Formula & Symmetry & System & Method & Remark & Result \\
\hline
alpha-Al2O3 & R-3c & Os on Al's site, charge +1, spin 1, about C1 symmetry, nucleus: O with 3 Al at 1.90 to 2.07 Å and 1 Os at 1.98 Å, 1.98 Å from the atom with the most spin & r2SCAN on HSE06 geometries & not fully relaxed; in a test radical the isotropic part was over 25% off the all-electron value & ¹⁷O isotropic hyperfine coupling constant -6.70 MHz; uniaxial hyperfine constant b of the oxygen-17 nucleus (A∥ = a + 2b) 3.39 MHz \\
rutile SnO2 & P42/mnm & Si atom occupying an O lattice site (SiO) & DD-RSH-CAM & an unsure finite-size correction; the host's gap may be too wide & E(+6/+4) - E_VBM 2.44 eV; E_CBM - E(+6/+4) 1.70 eV \\